Computed values

crystal & system & functional & remark & result \\
\hline
β-Si$_{3}$N$_{4}$(0001) slab with coverages of 6.0 nm⁻² for Si-H and 6.0 nm⁻² for NH & bis(ethylcyclopentadienyl)ruthenium adsorbed, in-plane cell area 1.50 nm² & transition-state theory on optB88-vdW//r2SCAN+rVV10 & not checked against measurements & Arrhenius activation energy of molecular desorption (250 °C) 0.82 eV; log10 of the rate constant of molecular desorption in s⁻¹ (150 °C) 7.5; log10 of the rate constant of molecular desorption in s⁻¹ (250 °C) 9.4; log10 of the rate constant of molecular desorption in s⁻¹ (350 °C) 10.7; log10 of the rate constant of molecular desorption in s⁻¹ (450 °C) 11.6 \\
bare Ru(0001) slab & tricarbonyl(trimethylenemethane)ruthenium adsorbed on a full inhibitor layer of octylphosphonic acid (bound by OctPO3H2 → PC8H18O3* + ½ H2; 5.7 per nm²), less one molecule per cell,, in-plane cell area 1.57 nm² & transition-state theory on optB88-vdW//r2SCAN+rVV10 & not checked against measurements; the reference layer relaxed to a lower form; with estimated vibrations & Arrhenius activation energy of molecular desorption (250 °C) 0.73 eV; log10 of the rate constant of molecular desorption in s⁻¹ (150 °C) 8.9; log10 of the rate constant of molecular desorption in s⁻¹ (250 °C) 10.6; log10 of the rate constant of molecular desorption in s⁻¹ (350 °C) 11.7 \\